Computed values

Q: What does GFN1-xTB (tight binding) give for In6AlP4As3 [R3m] (+0.5% uniaxial strain along [0001])?
A: The energy relative to the unstrained cell is 0.163 meV/atom and the uniaxial stress, positive in tension is 0.396 GPa.

Task: estimate the SevenNet-0 (machine-learned potential) result for MnCoPtNi [Pmm2] (-0.5% (100) biaxial strain).
Answer: energy relative to the unstrained cell 0.629 meV/atom and mean in-plane stress, positive in tension -1.649 GPa

Q: What does DFT-PBEsol give for antiperovskite MgCCo3 (spin-paired calculation)?
A: The density of states within about 0.4 eV of the Fermi level is 0.968 states/eV per atom.

Q: What does DFT-PBEsol give for Nd2V2O7 [Fd-3m] (+3% biaxial strain parallel to (001), zero out-of-plane strain)?
A: The mean distance to the nearest neighbour is 2.038 Å, the shortest distance from Nd to its first shell of neighbours is 2.232 Å and the longest distance from Nd to its first shell of neighbours is 2.232 Å.

Task: estimate the DFT-PBEsol result for Zn3S2Se [I-4m2] (-0.5% (001) biaxial strain).
Answer: lowest optical phonon at the zone centre (negative if imaginary) 70.46 cm⁻¹

Q: What does DFT-PBE give for ZnHgTe2 [R3m] (-2% (0001) biaxial strain)?
A: The strain normal to the (0001) plane is 1.374 %.

Task: estimate the DFT (LDA) result for Al2AsSb [R3m] (+2% (11-20) biaxial strain).
Answer: volume 26.3 Å³/atom

Task: estimate the DFT-PBE result for Ba2FeNbO6 [P4/mmm] (+1.6% biaxial strain in the (110) plane).
Answer: magnetic moment 0.41 μB/atom

Q: What does DFT-PBEsol give for Fe9Co5Ni2 [P4/mmm] (uniaxial strain ε = -2.4% along [100])?
A: The volume is 11.0 Å³/atom.

Task: estimate the PBE0@PBE result for InGaSe2 [P-6m2].
Answer: calculated band gap 1.81 eV

Task: estimate the PET-OMat-S+D3(BJ) (machine-learned potential) result for 3R-indium(II) selenide (uniaxial strain ε = +2% along [0001]).
Answer: volume 29.7 Å³/atom

Q: What does PBE+D3(BJ) give for WSSe [P-3m1] (-1.2% biaxial strain in the (0001) plane)?
A: The volume is 18.3 Å³/atom.